DFT results

CuAg₃In₃Sn (Pmm2, no. 25) | DFT (PBE) | mean atomic volume 21 Å³/atom
BiSb, (11-20) film, about 9 Å thick, with Pb for the outermost Sb | DFT (PBEsol) | workfunction 3.8 eV